When the iron cobalt iridium boride FeCo<sub>8</sub>Ir<sub>3</sub>B<sub>4</sub> [Pm] is calculated with DFT-r2SCAN, the elastic shear modulus is 103 GPa and the Young's modulus of elasticity is 274 GPa.
We ran DFT-r2SCAN on AcRuO3 [Pm-3m] and found that its elastic shear modulus is 59 GPa and its Young's modulus of elasticity is 161 GPa.
When the barium copper arsenide BaCu<sub>5</sub>As<sub>3</sub> [Cmcm] is calculated with DFT-r2SCAN, the elastic shear modulus is 38 GPa and the Young's modulus of elasticity is 100 GPa.
When the potassium barium niobium arsenide K<sub>3</sub>BaNb<sub>2</sub>As<sub>4</sub> [Cm] is calculated with DFT-r2SCAN, the elastic shear modulus is 12 GPa and the Young's modulus of elasticity is 31 GPa.
We ran DFT-r2SCAN on the osmium iridium boride OsIrB<sub>2</sub> [P-6m2] and found that its elastic shear modulus is 124.4 GPa and its Young's modulus of elasticity is 334 GPa.
We ran DFT-r2SCAN on MgFe2Ir4Al [P4/mmm] and found that its elastic shear modulus is 122 GPa and its Young's modulus of elasticity is 312 GPa.
We ran DFT-r2SCAN on BaZrSe3 [Pnma] and found that its elastic shear modulus is 30 GPa and its Young's modulus of elasticity is 78 GPa.
When Mn2CrO6 [P42/mnm] is calculated with DFT-r2SCAN, the elastic shear modulus is 127 GPa and the Young's modulus of elasticity is 328 GPa.
We ran DFT-r2SCAN on L12-ordered CrPt<sub>3</sub> and found that its elastic shear modulus is 91 GPa and its Young's modulus of elasticity is 242 GPa.
We ran DFT-r2SCAN on Mn<sub>4</sub>Cu<sub>3</sub>Sn intermetallic [R-3m] and found that its elastic shear modulus is 43 GPa and its Young's modulus of elasticity is 112 GPa.
We ran DFT-r2SCAN on Sc<sub>3</sub>Ni<sub>8</sub>Zn<sub>5</sub> intermetallic [Pm-3m] and found that its elastic shear modulus is 26.5 GPa and its Young's modulus of elasticity is 74.9 GPa.
When the lead zirconium oxide PbZr<sub>2</sub>O<sub>2</sub> [I4/mmm] is calculated with DFT-r2SCAN, the elastic shear modulus is 40 GPa and the Young's modulus of elasticity is 110 GPa.